First-principles data

- AlCl2F (Immm): r2SCAN+rVV10 minimum Al–F interatomic distance 1.81 Å, minimum Al–Cl interatomic distance 2.31 Å
- CoLa3Si2 (Pnma): DFT-r2SCAN minimum Co–Si interatomic distance 2.51 Å, minimum La–Co interatomic distance 2.89 Å, minimum La–Si interatomic distance 3.00 Å
- Cl6CsMo (R3m): r2SCAN+U+rVV10 minimum Mo–Cl interatomic distance 2.34 Å, minimum Cs–Cl interatomic distance 3.55 Å
- CaO6Sr2Te (Fm-3m): DFT-r2SCAN minimum Te–O interatomic distance 1.91 Å, minimum Ca–O interatomic distance 2.21 Å, minimum Sr–O interatomic distance 2.92 Å
- Fe2O18Se6Zn3 (P21/c): r2SCAN+U minimum Se–O interatomic distance 1.68 Å, minimum Fe–O interatomic distance 1.95 Å, minimum Zn–O interatomic distance 1.99 Å
- Cu3SiTe4 (I-42m): r2SCAN+rVV10 minimum Cu–Te interatomic distance 2.53 Å, minimum Si–Te interatomic distance 2.56 Å
- Ce2LaP4Y (P2/m): DFT-r2SCAN minimum Y–P interatomic distance 2.91 Å, minimum Ce–P interatomic distance 2.92 Å, minimum La–P interatomic distance 2.98 Å
- CuFO2 (C2221): r2SCAN+rVV10 smallest oxygen–oxygen separation d_min 1.30 Å, minimum Cu–O interatomic distance 1.86 Å, minimum Cu–F interatomic distance 1.89 Å
- CaMg6Y2 (P6/mmm): DFT-r2SCAN smallest magnesium–magnesium separation d_min 2.96 Å, smallest calcium–calcium separation d_min 3.43 Å, smallest yttrium–yttrium separation d_min 3.43 Å
- PdPt6Cu (Fm-3m): DFT-r2SCAN minimum Pd–Pt interatomic distance 2.76 Å, minimum Pt–Cu interatomic distance 2.76 Å
- Ag5Ba2Ga3 (P-4m2): DFT-r2SCAN minimum Ag–Ga interatomic distance 2.66 Å, smallest gallium–gallium separation d_min 2.68 Å, smallest silver–silver separation d_min 2.80 Å, minimum Ba–Ag interatomic distance 3.46 Å
- BaPd (P63/mmc): DFT-r2SCAN smallest palladium–palladium separation d_min 2.76 Å, minimum Ba–Pd interatomic distance 3.25 Å